r2SCAN run on Ca2PtSi3 (P6/mmm) finished: shear modulus = 54.5 GPa, Young's modulus = 134 GPa, Poisson's ratio (μ) = 0.23, calculated density = 4.83 g/cm3, bulk modulus = 73.3 GPa, AU = 0.85
r2SCAN run on CGaN2Ti4 (P6_3/mmc, No. 194) finished: shear modulus = 151 GPa, Young's modulus = 365 GPa, Poisson's ratio (μ) = 0.21, calculated density = 5.50 g/cm3, bulk modulus = 208 GPa, AU = 0.02
r2SCAN run on Ag5Al3La2 (P-4m2, No. 115) finished: shear modulus = 20.6 GPa, Young's modulus = 56.7 GPa, Poisson's ratio (μ) = 0.37, calculated density = 6.83 g/cm3, bulk modulus = 74.5 GPa, AU = 0.23
r2SCAN run on AuLa8Zn2 (C2/m, No. 12) finished: shear modulus = 13.6 GPa, Young's modulus = 36.4 GPa, Poisson's ratio (μ) = 0.34, calculated density = 6.94 g/cm3, bulk modulus = 37.2 GPa, AU = 0.89